compound; symmetry; system; method; remark; result
hydroxylated monoclinic HfO2(-111), with 2.3 terminal OH and 2.3 bridging OH per nm²; -; "surface Hf atom (bonded to 6 O, and to N of the adsorbate; 1.8 Å below the adsorbate-free surface's top heavy atom; one of 2 alike) beside the adsorbed product of the step O-Hf(C5H5)(NMe2)2* + O3 → O-Hf(NMe2)2(C5H5O3)* (earlier: HfCp(NMe2)3 binds at O-H and loses NMe2 as HNMe2), coverage 0.76 per nm²"; r2SCAN ΔSCF on r2SCAN+rVV10 geometries; "its lab check passed, but had no case like this; its calibration, in a metal, may not carry over; the product may have lower forms; less sure for a transition metal in a compound"; Hf 4f7/2 XPS binding energy referred to the vacuum level of the surface before adsorption and calibrated to a single measured peak 21.30 eV
the reaction SiOC(CF3)(CHC(CF3)(O))* → hfac* + Si* on Ir(211); -; hfac: hexafluoroacetylacetonate; RPBE//rev-vdW-DF2; -; barrier height from the adsorbed reactant to the transition state 0.94 eV
sapphire (Al₂O₃); -; substitutional fluorine on the oxygen site, defects of charge +1 at 1×10²⁰ cm⁻³, no scattering by free electrons or holes, mean over crystal directions; PBEsol (partly with r2SCAN force constants) + T-matrix and Boltzmann transport; "the same calculation in r2SCAN missed its lab check on dopants that give free carriers; the defect's scattering is probably a little low"; lattice thermal conductivity at 300 K with defect scattering from force-constant changes only 34.3 W/(m·K)
tetragonal Ag₂BaAs₂; I4/mmm; r2SCAN-optimized geometry; DFT-r2SCAN; -; Fermi velocity averaged over the Fermi surface 4.69 ×10⁵ m/s
gas-phase ion-pair formation e⁻ + As(OEt)2 → As(OEt)⁻ + OEt⁺ (rearranged) + e⁻; -; -; PBE0-D3(BJ)//ωB97X-D3(BJ); not checked against measurements; thermochemical threshold Eth(0 K) 8.42 eV
clean amorphous InGaZnO₄ surface; -; "surface Zn atom (bonded to H and 3 O; 1.1 Å below the adsorbate-free surface's top heavy atom) beside intact adsorbed SiH2I2, adsorption density 0.86 nm⁻²"; PBEsol ΔSCF on r2SCAN+rVV10 geometries; "its lab check passed, but had no case like this; one small patch, and a learned potential made the glass; at best metastable, as a reacted form is lower"; binding energy offset of the zinc 2p3/2 photoemission peak from the substrate's own peak 1.25 eV
rupture of the Si–N linkage upon OH⁻ attack on Si(NH₂)₃–NHSiH₃ (a molecular model of silicon nitride) in aqueous media; -; 3 additional explicit water molecules, 1 M etchant, associative mechanism; ωB97M-V/C-PCM//B3LYP-D4; "this method missed its lab check; the change with temperature is unreliable; ωB97M-V's Si-N barriers are far below those from measured etch rates"; decadic logarithm of the Eyring–Polanyi rate per bond in s⁻¹ at 80 °C with etchant at 1 mol dm⁻³ -0.4
RhSn2; I4/mcm; -; r2SCAN + Boltzmann transport with electron-phonon scattering; this method missed its lab check; "a-axis phonon-limited resistivity at 295 K 15.4 μΩ·cm; ρph along the c axis at 295 K 30.2 μΩ·cm; 295 K lattice-scattering resistivity ρph (harmonic mean over the three principal axes) 18.4 μΩ·cm; EMFP at 295 K (ρλ product / phonon-limited resistivity) 7.99 nm"
Au_2 adsorbed on a 2D h-BN monolayer; -; lowest-energy flat-lying configuration; r2SCAN+rVV10; -; "minimum Au–Au distance within the cluster 2.49 angstrom; shortest bond length to surface N 3.06 angstrom; Bader net charge on the supported cluster (positive = electron-deficient) -0.01 e; net spin magnetisation of the cluster by Hirshfeld partitioning 0.0 Bohr magnetons; binding energy of the cluster to the surface, relative to the free cluster in the same frozen geometry (positive if bound) 0.49 eV"
AlH₂Cl/Ru(0001) adsorption system; -; -; rev-vdW-DF2; -; "zero-point energy change on adsorption (ΔZPE) 0.04 eV; adsorbate net charge from Bader charge analysis 0.50 e; work function shift on adsorption at 1 adsorbate per 1.02 nm² 0.33 eV; highest harmonic wavenumber of the adsorbate 1712 cm^-1"
gaseous Al(EtCp); -; p = 10 Pa, p(N₂) = 100 Pa; unimolecular rate theory on CCSD(T)//PBE0-D3(BJ); the same calculation in ωB97M-V missed its lab check on main-group rates; "log10 of an upper bound on the summed rates of all one-step unimolecular decomposition channels in s⁻¹ at 100 °C -20.8; log10 of an upper bound on the summed rates of all one-step unimolecular decomposition channels in s⁻¹ at 200 °C -12.6; log10 of an upper bound on the summed rates of all one-step unimolecular decomposition channels in s⁻¹ at 300 °C -7.2; log10 of an upper bound on the summed rates of all one-step unimolecular decomposition channels in s⁻¹ at 400 °C -3.4; temperature at which the upper bound on the total single-step unimolecular decomposition rate constant reaches 0.01 s⁻¹ 450 °C"
the reaction NH3* + Cl* → NH2* + HCl* on Rh(111) precovered with 4.0 Cl per nm²; -; 1.01 nm² cell; r2SCAN+rVV10//rev-vdW-DF2; "the same calculation in rev-vdW-DF2 missed its lab check on clean surfaces' barriers; only an estimate, as no saddle converged; the slab's lower magnetic state isn't used"; activation energy Ea (reference: reactants adsorbed separately) 1.80 eV